Computed values

[revPBE] Ta2MoWCN in Pm, no. 6, 1:1 superlattice (remark: doubtful: it includes the strain energy of another functional's geometry): formation energy = -0.38 eV/atom
[DFT-PBE] CsSnClI2 in Pmmm, no. 47 (remark: doubtful: it includes the strain energy of another functional's geometry): formation energy = -1.17 eV/atom
[DFT-PBEsol] ZnSnSbAs in I212121, no. 24, 1:1 superlattice: formation energy = -0.06 eV/atom
[DFT-PBE] WB4 in Immm, no. 71 (remark: doubtful: it includes the strain energy of another functional's geometry): formation energy = -0.12 eV/atom
[PET-OMAD-S (machine-learned potential)] Sc2AlGaN4 in P3m1, no. 156, 3:3 superlattice: formation energy = -1.34 eV/atom
[optB88-vdW] Sr2N in R-3m, no. 166: formation energy = -0.74 eV/atom
[PET-MAD-S 1.6 (machine-learned potential)] In2AsSb in P-4m2, no. 115: formation energy = -0.28 eV/atom
[DFT (LDA)] Hf4Pt2AlGa in Pmmm, 1 + 1 superlattice (remark: doubtful: it includes the strain energy of another functional's geometry): formation energy = -0.66 eV/atom
[PET-OMat-S (machine-learned potential)] Co3Ag in P63/mmc, no. 194: formation energy = 0.30 eV/atom
[DFT-PBE] Sn4TeSSe2 in P4/mmm, no. 123, 3:3 superlattice: formation energy = -0.36 eV/atom
[DFT-PBE] Ag5CuInSn in Pmm2, no. 25, 1:1 superlattice: formation energy = 0.00 eV/atom
[DFT (LDA)] SnSSe in I212121, no. 24 (remark: doubtful: it includes the strain energy of another functional's geometry): formation energy = -0.28 eV/atom
[MACE-MPA-0 (machine-learned potential)] TiCrN2 in P4/mmm, no. 123, 3:3 superlattice (remark: not the ground state): formation energy = -1.09 eV/atom
[WC] ZrNbC2 in P4/mmm, no. 123 (remark: doubtful: it includes the strain energy of another functional's geometry): formation energy = -0.82 eV/atom
[SevenNet-l3i5 (machine-learned potential)] TiCrCoNiSb2 in R3m, no. 160, 2:2 superlattice: formation energy = -0.33 eV/atom
[r²SCAN+rVV10] Ge4S4Se3Te in P3m1 (remark: doubtful: it includes the strain energy of another functional's geometry): formation energy = -0.19 eV/atom
[MACE-MPA-0 (machine-learned potential)] PbSnSeTe in R3m, no. 160: formation energy = -0.43 eV/atom
[DFT (r2SCAN)] WMoP2As2 in Cm, no. 8: formation energy = -0.29 eV/atom
[MACE-MPA-0 (machine-learned potential)] Al2LaSbO6 in P4/mmm, no. 123, 2:2 superlattice: formation energy = -2.73 eV/atom
[PET-OMAD-S (machine-learned potential)] IrPd in Pmmm, no. 47, 3:3 superlattice: formation energy = 0.05 eV/atom
[PBE+D3] AlInPBr in Pm, no. 6, 2:2 superlattice (remark: doubtful: it includes the strain energy of another functional's geometry): formation energy = -0.32 eV/atom
[PET-MAD-S 1.6 (machine-learned potential)] Ge4S2TeSe in Pm, no. 6, 3:3 superlattice (remark: doubtful: it relaxed to a cell whose proportions differ from the given one's by over 8%): formation energy = -0.13 eV/atom
[PET-OMat-S (machine-learned potential)] CsSnClBr2 in P4/mmm, no. 123: formation energy = -1.45 eV/atom
[PET-OMat-S (machine-learned potential)] TiTaC in Cmmm, no. 65: formation energy = -0.62 eV/atom